Calculated properties

the aqueous cleavage of the Si-N bond of Si(NH2)3-NH2 (a cluster model of silicon nitride) by F⁻, 1 further explicit water, etchant at 1 mol/L, associative path / DLPNO-CCSD(T)/CBS//B3LYP-D4 plus ωB97M-V/SMD solvation (remark: this method missed its lab check; the change with temperature is unreliable; with so few waters the barrier may be far off; ωB97M-V's Si-N barriers are far below those from measured etch rates) / log10 of the pseudo-first-order Eyring rate constant per bond in s⁻¹ at 80 °C and 1 mol/L etchant 3.8